DFT results

An atomically thin sheet of 4H-GaSe (3 layers) was studied in PBEsol+D3(BJ), where its ionization potential equals 5.24 eV. Measurements on GaSe (phase not stated) find an ionisation energy of 5.4 eV.